{"formula": "Sc5AsSe4", "sg": "R-3m", "case": "(10-17)-oriented surface", "xc": "DFT (r2SCAN)", "E_vac − EF [eV]": 2.94}
{"formula": "Hf4NbN5", "sg": "I4/m", "case": "(0 0 1)-oriented surface", "xc": "DFT (r2SCAN)", "E_vac − EF [eV]": 2.29}
{"formula": "Zr2Se", "sg": "Pnma", "case": "(1 0 0)-oriented surface", "xc": "DFT (r2SCAN)", "E_vac − EF [eV]": 3.69}
{"formula": "V4W3", "sg": "I4/mmm", "case": "(110) surface", "xc": "DFT (r2SCAN)", "E_vac − EF [eV]": 4.90}